- F on N's site with added H near the interface of Al2O3 on GaN(0001), 6.2 Å into the GaN from interface 1, the Ga face, (0001), of GaN against Al2O3: HISS (remark: one site in one model; its depth differs with its charge; not checked against measurements) energy required to remove the H atom to a free neutral atom at fixed defect charge +2 -0.17 eV
- V_O + H near the interface of a-ZrO2 on a-Al2O3, distance from interface 1 into the amorphous Al2O3: 5.2 Å: HSE06 (remark: one site in one model; a nearby site is lower; a lower state of another sort isn't counted; a lower structure may be missing; the passivant doesn't stay bonded at the defect; includes a wider rearrangement of the stack; its depth differs with its charge; not checked against measurements) hydrogen binding energy (positive when bound, relative to the free atom) for EF at the top of the valence band of amorphous ZrO2 6.79 eV, E_bind of H (isolated-atom reference, positive = stable against loss of the atom), EF at mid-gap of amorphous ZrO2 4.25 eV
- two-Si-coordinated N dangling bond with extra H near the interface of Si3N4 and the polar faces of GaN, Si3N4/GaN interface #2 (N-polar, (000-1)), 3.4 Å on the amorphous Si3N4 side: HSE06 (remark: one site in one model; a lower structure may be missing; not checked against measurements) H binding energy Eb (free-atom reference, positive if bound, EF at GaN midgap) 4.42 eV, H binding energy relative to the gas-phase atom (positive when bound, electron chemical potential at the GaN CBM) 2.91 eV
- O on N's site with added H near the interface of Si3N4 on the polar faces of Al0.25Ga0.75N, site in Al0.25Ga0.75N, distance to interface 1 = 4.1 Å, Al0.25Ga0.75N(0001) metal face next to Si3N4: HSE06 (remark: one site in one model; not checked against measurements) energy required to remove the H atom to a free neutral atom at fixed defect charge +1 -0.19 eV
- W on Ga's site with added H near the interface of amorphous Al2O3 on β-Ga2O3(-201), site 7.0 Å deep in the β-Ga2O3 layer from interface 1: r²SCAN (remark: one site in one model; the passivant doesn't stay bonded at the defect; its depth differs with its charge; not checked against measurements) energy required to remove the H atom to a free neutral atom at fixed defect charge +2 1.82 eV, energy required to remove the H atom to a free neutral atom at fixed defect charge +1 1.28 eV, binding energy (positive if bound) relative to a free H atom (Fermi level at the VBM of β-Ga2O3) 3.43 eV, binding energy (positive if bound) relative to a free H atom (Fermi level at the CBM of β-Ga2O3) 1.28 eV
- N on Si's site with added H near the interface of SiO2 on Si0.75Ge0.25(001) strained to Si, z = 8.1 Å into Si0.75Ge0.25, with z = 0 at interface 1: r²SCAN (remark: one site in one model; not checked against measurements) energy required to remove the H atom to a free neutral atom at fixed defect charge +1 2.32 eV
- V_O + H near the interface of a-SiO2 on a-InGaZnO4, distance from interface 2 into the amorphous SiO2: 5.6 Å: HISS (remark: one site in one model; not checked against measurements) energy required to remove the H atom to a free neutral atom at fixed defect charge +1 4.06 eV, energy required to remove the H atom to a free neutral atom at fixed defect charge 0 0.91 eV, hydrogen binding energy (positive when bound, relative to the free atom) for EF at the bottom of the conduction band of amorphous InGaZnO4 1.69 eV
- H-decorated O vacancy close to the interface of Si4O5N2 on Si(001), distance from interface 1 into the amorphous Si4O5N2: 4.7 Å: r²SCAN (remark: one site in one model; the defect moves or rebonds away from this site; its rebonding leaves an atom further out short of a bond; the passivant doesn't stay bonded at the defect; its depth differs with its charge; not checked against measurements) energy required to remove the H atom to a free neutral atom at fixed defect charge +2 2.24 eV
- V_O–H pair near the SiO2/GaN heterointerface on the polar faces, SiO2/GaN interface #1 (Ga-polar, (0001)), 2.5 Å on the amorphous SiO2 side: r²SCAN (remark: one site in one model; the defect moves or rebonds away from this site; the passivant doesn't stay bonded at the defect; not checked against measurements) energy released on binding a free H atom when EF lies at the top of the GaN valence band 4.00 eV
- V_O + H near the interface of a-HfO2 on a-SiO2, distance from interface 1 into the amorphous HfO2: 5.5 Å: r²SCAN (remark: one site in one model; a lower structure may be missing; not checked against measurements) E_bind of H (isolated-atom reference, positive = stable against loss of the atom), EF at mid-gap of amorphous HfO2 3.04 eV
- Si vacancy with added H near the interface of pseudomorphic Si0.5Ge0.5 on Si(001), at a depth of 3.4 Å in the Si from interface 1: HISS (remark: one site in one model; the defect moves or rebonds away from this site; not checked against measurements) energy required to remove the H atom to a free neutral atom at fixed defect charge -1 3.15 eV, H binding energy Eb (free-atom reference, positive if bound, EF at Si0.5Ge0.5 midgap) 3.25 eV
- an O vacancy with added H near the interface of amorphous HfO2 on amorphous Al2O3, 1.9 Å into the amorphous HfO2 from interface 1: HSE06 (remark: one site in one model; the defect moves or rebonds away from this site; a lower structure may be missing; the passivant doesn't stay bonded at the defect; a nearby site is lower; a lower state of another sort isn't counted; includes a wider rearrangement of the stack; its depth differs with its charge; not checked against measurements) energy required to remove the H atom to a free neutral atom at fixed defect charge +2 -0.95 eV
- C on O's site with added H near the interface of amorphous SiO2 on β-Ga2O3(-201), site 3.2 Å deep in the β-Ga2O3 layer from interface 1: HSE06 (remark: one site in one model; includes a wider rearrangement of the stack; an unsure charge correction; its depth differs with its charge; the passivant doesn't stay bonded at the defect; not checked against measurements) binding energy (positive if bound) relative to a free H atom (Fermi level at the VBM of β-Ga2O3) 7.81 eV
- V_O + H near the interface of a-Al2O3 on a-SiO2, distance from interface 1 into the amorphous Al2O3: 2.6 Å: HSE06 (remark: one site in one model; includes a wider rearrangement of the stack; a lower structure may be missing; the passivant doesn't stay bonded at the defect; not checked against measurements) energy required to remove the H atom to a free neutral atom at fixed defect charge +2 0.26 eV
- H-decorated V_S near the interface between amorphous HfO2 and monolayer MoS2, d = 1.5 Å from interface 1 into ML MoS2: HSE06+D3(BJ) (remark: one site in one model; a nearby site is lower; a lower state of another sort isn't counted; a broken-symmetry spin state; the passivant doesn't stay bonded at the defect; its depth differs with its charge; not checked against measurements) energy required to remove the H atom to a free neutral atom at fixed defect charge -1 3.35 eV
- O on N's site with added H near the interface of Al2O3 on Al0.25Ga0.75N(0001), Ga-face Al0.25Ga0.75N(0001)/Al2O3, interface no. 1, 3.6 Å on the Al0.25Ga0.75N side: HISS (remark: one site in one model; not checked against measurements) energy required to remove the H atom to a free neutral atom at fixed defect charge 0 2.38 eV, energy released on binding a free H atom when EF lies at the top of the Al0.25Ga0.75N valence band 3.24 eV, H binding energy Eb (free-atom reference, positive if bound, EF at Al0.25Ga0.75N midgap) 0.95 eV, H binding energy relative to the gas-phase atom (positive when bound, electron chemical potential at the Al0.25Ga0.75N CBM) 1.81 eV